DFT results

Crystal	Space group	Method	Result
ZrSi2	Cmcm	DFT-r2SCAN	r2SCAN electron-phonon resistivity at 300 K in the lowest-resistivity direction 12.49 μΩ cm; ratio of the largest to the smallest principal resistivity calculated with r2SCAN 2.79; phonon contribution to the electrical resistivity at 77 K (Ziman formula) 1.39 μΩ cm; r2SCAN phonon-limited TCR at 300 K 0.411 % per K; electron transport lifetime τ<sub>tr</sub> at 300 K (Drude model, r2SCAN) 20.6 fs; Drude plasma frequency calculated with r2SCAN 3.74 eV
LuPd<sub>2</sub>Pt	P4/mmm	DFT-r2SCAN	r2SCAN electron-phonon resistivity at 300 K in the lowest-resistivity direction 7.50 μΩ cm; ratio of the largest to the smallest principal resistivity calculated with r2SCAN 1.4; electrical resistivity due to phonon scattering at 77 K, calculated with Ziman's formula and the r2SCAN functional 1.77 μΩ cm; r2SCAN phonon-limited TCR at 300 K 0.35 % per K; electron momentum relaxation time at 300 K (Drude model) 19.9 fs; Drude plasma frequency calculated with r2SCAN 5.15 eV
ThRh3	Pm-3m	DFT-r2SCAN	r2SCAN electron-phonon resistivity at 300 K in the lowest-resistivity direction 12.63 μΩ cm; ratio of the largest to the smallest principal resistivity calculated with r2SCAN 1; electrical resistivity due to phonon scattering at 77 K, calculated with Ziman's formula and the r2SCAN functional 2.26 μΩ cm; r2SCAN phonon-limited TCR at 300 K 0.35 % per K; electron transport lifetime τ<sub>tr</sub> at 300 K (Drude model, r2SCAN) 11.5 fs; Drude plasma frequency calculated with r2SCAN 5.80 eV
NaPt3B	P6/mmm	DFT-r2SCAN	r2SCAN electron-phonon resistivity at 300 K in the lowest-resistivity direction 6.37 μΩ cm; ratio of the largest to the smallest principal resistivity calculated with r2SCAN 1.45; electrical resistivity due to phonon scattering at 77 K, calculated with Ziman's formula and the r2SCAN functional 1.53 μΩ cm; r2SCAN phonon-limited TCR at 300 K 0.365 % per K; electron transport lifetime τ<sub>tr</sub> at 300 K (Drude model, r2SCAN) 20.6 fs; Drude plasma frequency calculated with r2SCAN 5.44 eV
Y<sub>2</sub>B<sub>3</sub>H	R-3m	DFT-r2SCAN	r2SCAN electron-phonon resistivity at 300 K in the lowest-resistivity direction 22.43 μΩ cm; ratio of the largest to the smallest principal resistivity calculated with r2SCAN 1.26; electrical resistivity due to phonon scattering at 77 K, calculated with Ziman's formula and the r2SCAN functional 2.08 μΩ cm; temperature coefficient of resistivity (TCR) due to electron-phonon scattering at 300 K 0.457 % per K; electron transport lifetime τ<sub>tr</sub> at 300 K (Drude model, r2SCAN) 10.9 fs; Drude plasma frequency calculated with r2SCAN 4.31 eV
BaMg<sub>2</sub>Si<sub>2</sub>	I4/mmm	DFT-r2SCAN	r2SCAN electron-phonon resistivity at 300 K in the lowest-resistivity direction 59.73 μΩ cm
ScNb<sub>2</sub>C<sub>2</sub>P	P6<sub>3</sub>/mmc	DFT-r2SCAN	r2SCAN electron-phonon resistivity at 300 K in the lowest-resistivity direction 26.12 μΩ cm; ratio of the largest to the smallest principal resistivity calculated with r2SCAN 1.22; electrical resistivity due to phonon scattering at 77 K, calculated with Ziman's formula and the r2SCAN functional 2.22 μΩ cm; temperature coefficient of resistivity (TCR) due to electron-phonon scattering at 300 K 0.445 % per K; electron transport lifetime τ<sub>tr</sub> at 300 K (Drude model, r2SCAN) 22.3 fs; Drude plasma frequency calculated with r2SCAN 2.81 eV
La<sub>2</sub>CI	P6<sub>3</sub>/mmc	DFT-r2SCAN	r2SCAN electron-phonon resistivity at 300 K in the lowest-resistivity direction 54.03 μΩ cm; ratio of the largest to the smallest principal resistivity calculated with r2SCAN 38.59; electrical resistivity due to phonon scattering at 77 K, calculated with Ziman's formula and the r2SCAN functional 12.54 μΩ cm; r2SCAN phonon-limited TCR at 300 K 0.37 % per K; electron transport lifetime τ<sub>tr</sub> at 300 K (Drude model, r2SCAN) 7.7 fs; Drude plasma frequency calculated with r2SCAN 2.81 eV
LiPdAl<sub>2</sub>	Fm-3m	DFT-r2SCAN	r2SCAN electron-phonon resistivity at 300 K in the lowest-resistivity direction 5.79 μΩ cm; ratio of the largest to the smallest principal resistivity calculated with r2SCAN 1; electrical resistivity due to phonon scattering at 77 K, calculated with Ziman's formula and the r2SCAN functional 0.69 μΩ cm; temperature coefficient of resistivity (TCR) due to electron-phonon scattering at 300 K 0.39 % per K; electron transport lifetime τ<sub>tr</sub> at 300 K (Drude model, r2SCAN) 16.0 fs; Drude plasma frequency calculated with r2SCAN 7.27 eV
Ac<sub>3</sub>InN	Pm-3m	DFT-r2SCAN	r2SCAN electron-phonon resistivity at 300 K in the lowest-resistivity direction 40.46 μΩ cm; ratio of the largest to the smallest principal resistivity calculated with r2SCAN 1; electrical resistivity due to phonon scattering at 77 K, calculated with Ziman's formula and the r2SCAN functional 7.38 μΩ cm; r2SCAN phonon-limited TCR at 300 K 0.361 % per K; electron transport lifetime τ<sub>tr</sub> at 300 K (Drude model, r2SCAN) 12.5 fs; Drude plasma frequency calculated with r2SCAN 3.12 eV
LaCoSi<sub>3</sub>	I4mm	DFT-r2SCAN	r2SCAN electron-phonon resistivity at 300 K in the lowest-resistivity direction 25.96 μΩ cm; ratio of the largest to the smallest principal resistivity calculated with r2SCAN 1.21; electrical resistivity due to phonon scattering at 77 K, calculated with Ziman's formula and the r2SCAN functional 2.77 μΩ cm; temperature coefficient of resistivity (TCR) due to electron-phonon scattering at 300 K 0.40 % per K; electron transport lifetime τ<sub>tr</sub> at 300 K (Drude model, r2SCAN) 12.0 fs; Drude plasma frequency calculated with r2SCAN 3.85 eV
Pd<sub>3</sub>In	Pm-3m	DFT-r2SCAN	r2SCAN electron-phonon resistivity at 300 K in the lowest-resistivity direction 9.88 μΩ cm; ratio of the largest to the smallest principal resistivity calculated with r2SCAN 1; electrical resistivity due to phonon scattering at 77 K, calculated with Ziman's formula and the r2SCAN functional 1.90 μΩ cm; r2SCAN phonon-limited TCR at 300 K 0.35 % per K; electron transport lifetime τ<sub>tr</sub> at 300 K (Drude model, r2SCAN) 16.7 fs; Drude plasma frequency calculated with r2SCAN 5.44 eV
AuCu3-type LuPd<sub>3</sub>	-	DFT-r2SCAN	r2SCAN electron-phonon resistivity at 300 K in the lowest-resistivity direction 8.69 μΩ cm
Cu3Au-type ZrIr<sub>3</sub>	-	DFT-r2SCAN	r2SCAN electron-phonon resistivity at 300 K in the lowest-resistivity direction 9.36 μΩ cm
Sc<sub>2</sub>TiB<sub>4</sub>H<sub>2</sub>	R-3m	DFT-r2SCAN	r2SCAN electron-phonon resistivity at 300 K in the lowest-resistivity direction 17.36 μΩ cm; ratio of the largest to the smallest principal resistivity calculated with r2SCAN 1.03; electrical resistivity due to phonon scattering at 77 K, calculated with Ziman's formula and the r2SCAN functional 0.73 μΩ cm; temperature coefficient of resistivity (TCR) due to electron-phonon scattering at 300 K 0.534 % per K; electron transport lifetime τ<sub>tr</sub> at 300 K (Drude model, r2SCAN) 15.0 fs; Drude plasma frequency calculated with r2SCAN 4.29 eV
CaNi<sub>2</sub>P<sub>2</sub>	I4/mmm	DFT-r2SCAN	r2SCAN electron-phonon resistivity at 300 K in the lowest-resistivity direction 9.62 μΩ cm; ratio of the largest to the smallest principal resistivity calculated with r2SCAN 1.91; electrical resistivity due to phonon scattering at 77 K, calculated with Ziman's formula and the r2SCAN functional 1.79 μΩ cm; r2SCAN phonon-limited TCR at 300 K 0.38 % per K; electron momentum relaxation time at 300 K (Drude model) 15.7 fs; Drude plasma frequency calculated with r2SCAN 4.70 eV
ZrBeB	P-6m2	DFT-r2SCAN	r2SCAN electron-phonon resistivity at 300 K in the lowest-resistivity direction 12.63 μΩ cm; ratio of the largest to the smallest principal resistivity calculated with r2SCAN 1.2; electrical resistivity due to phonon scattering at 77 K, calculated with Ziman's formula and the r2SCAN functional 0.94 μΩ cm; r2SCAN phonon-limited TCR at 300 K 0.469 % per K; electron transport lifetime τ<sub>tr</sub> at 300 K (Drude model, r2SCAN) 11.7 fs; Drude plasma frequency calculated with r2SCAN 5.60 eV
WGaAl4	P6322	DFT-r2SCAN	r2SCAN electron-phonon resistivity at 300 K in the lowest-resistivity direction 9.86 μΩ cm; ratio of the largest to the smallest principal resistivity calculated with r2SCAN 1.59; electrical resistivity due to phonon scattering at 77 K, calculated with Ziman's formula and the r2SCAN functional 1.31 μΩ cm; r2SCAN phonon-limited TCR at 300 K 0.389 % per K; electron transport lifetime τ<sub>tr</sub> at 300 K (Drude model, r2SCAN) 27.5 fs; Drude plasma frequency calculated with r2SCAN 3.97 eV
Ti4In2CN	P-3m1	DFT-r2SCAN	r2SCAN electron-phonon resistivity at 300 K in the lowest-resistivity direction 20.35 μΩ cm; ratio of the largest to the smallest principal resistivity calculated with r2SCAN 2.5; electrical resistivity due to phonon scattering at 77 K, calculated with Ziman's formula and the r2SCAN functional 2.16 μΩ cm; r2SCAN phonon-limited TCR at 300 K 0.423 % per K; electron transport lifetime τ<sub>tr</sub> at 300 K (Drude model, r2SCAN) 20.0 fs; Drude plasma frequency calculated with r2SCAN 3.10 eV
LiPd	P-6m2	DFT-r2SCAN	r2SCAN electron-phonon resistivity at 300 K in the lowest-resistivity direction 2.24 μΩ cm; ratio of the largest to the smallest principal resistivity calculated with r2SCAN 4.23; phonon contribution to the electrical resistivity at 77 K (Ziman formula) 0.47 μΩ cm; r2SCAN phonon-limited TCR at 300 K 0.37 % per K; electron transport lifetime τ<sub>tr</sub> at 300 K (Drude model, r2SCAN) 41.5 fs; Drude plasma frequency calculated with r2SCAN 6.26 eV
ZrCuSn<sub>2</sub>	P4/nmm	DFT-r2SCAN	r2SCAN electron-phonon resistivity at 300 K in the lowest-resistivity direction 24.37 μΩ cm
Li<sub>2</sub>MgSn	Fm-3m	DFT-r2SCAN	r2SCAN electron-phonon resistivity at 300 K in the lowest-resistivity direction 19.37 μΩ cm; ratio of the largest to the smallest principal resistivity calculated with r2SCAN 1; electrical resistivity due to phonon scattering at 77 K, calculated with Ziman's formula and the r2SCAN functional 3.60 μΩ cm; r2SCAN phonon-limited TCR at 300 K 0.36 % per K; electron transport lifetime τ<sub>tr</sub> at 300 K (Drude model, r2SCAN) 12.1 fs; Drude plasma frequency calculated with r2SCAN 4.56 eV
Ti<sub>2</sub>ZnAl<sub>3</sub>	Cmmm	DFT-r2SCAN	r2SCAN electron-phonon resistivity at 300 K in the lowest-resistivity direction 12.53 μΩ cm
Na2RhH3	Immm	DFT-r2SCAN	r2SCAN electron-phonon resistivity at 300 K in the lowest-resistivity direction 5.39 μΩ cm; ratio of the largest to the smallest principal resistivity calculated with r2SCAN 75.69; electrical resistivity due to phonon scattering at 77 K, calculated with Ziman's formula and the r2SCAN functional 1.15 μΩ cm; temperature coefficient of resistivity (TCR) due to electron-phonon scattering at 300 K 0.46 % per K; electron transport lifetime τ<sub>tr</sub> at 300 K (Drude model, r2SCAN) 42.7 fs; Drude plasma frequency calculated with r2SCAN 3.59 eV